Simulation summary

| Crystal | Symmetry | Theory | Remark | Result |
|---|---|---|---|---|
| CaCu | R-3m | r2SCAN+rVV10 | - | lowest plasmon 2.89 eV; width of clear window above plasmon 0.00 eV |
| Fd-3m Ge(110) on P-4m2 Ga2AsP(112) [zincblende (110)], fit 2 | - | r2SCAN+rVV10 with HSE06 band edges | not checked against measurements | conduction offset (film less substrate) -0.29 eV |
| BaBi12Pt4 | Im-3 | r2SCAN+rVV10 | - | field gradient Vzz (Pt) 0.83 ×10²¹ V/m²; field gradient's asymmetry (Pt) 0.00 |
| Sc2Y3 | C2/c | DFT (r2SCAN) | - | mean Bader charge (Sc) -0.55 e |